Simulation summary

1. Ga7AlAs8 (space group Cm), neutral As vacancy (site 8 of 8), 48-atom cell, from the pure elements: r2SCAN (remark: doubtful: it includes the strain energy of another functional's geometry) defect formation enthalpy ΔH<sub>f</sub> 3.72 eV
2. TiFe4Au (space group F-43m): LDA (remark: doubtful) electronic density of states near the Fermi level (within about 0.4 eV) 1.098 states/eV per atom, spin polarization near E<sub>F</sub> -24.18 %, max. atomic spin moment m<sub>s</sub> 1.855 μ_B
3. Ag15InSn4 (space group P4/mmm), neutral In-on-Ag antisite (site 3 of 6), 40-atom cell, from the pure elements: r2SCAN (remark: doubtful) defect formation enthalpy ΔH<sub>f</sub> 0.11 eV
4. CsF<sub>7</sub>Y<sub>2</sub> (space group Cmmm, No. 65), point defect V<sub>F</sub><sup>0</sup> (site 3 of 3), 40-atom cell, from the pure elements: PBEsol defect formation enthalpy ΔH<sub>f</sub> 6.44 eV
5. Ge<sub>4</sub>Pt<sub>4</sub>Y<sub>3</sub> (space group C2/m, No. 12), point defect V<sub>Pt</sub><sup>0</sup>, 33-atom cell, from the pure elements: SevenNet-0 (machine-learned potential) defect formation enthalpy ΔH<sub>f</sub> 1.42 eV
6. HfPtSi (space group Pnma, No. 62), point defect Ag<sub>Hf</sub>, 1 in 8: optB88-vdW (remark: doubtful: it includes the strain energy of another functional's geometry) substitution energy E<sub>sub</sub> 3.12 eV
7. Pd5Ge (space group C2/m): SOGGA (remark: doubtful: it includes the strain energy of another functional's geometry) formation energy from the elements -0.34 eV per atom
8. K2PtCl6-type Cl<sub>6</sub>HfRb<sub>2</sub>, point defect Sc<sub>Hf</sub>, 1 in 4: DD-PBE0 (remark: doubtful) total magnetization of the cell 1 μ_B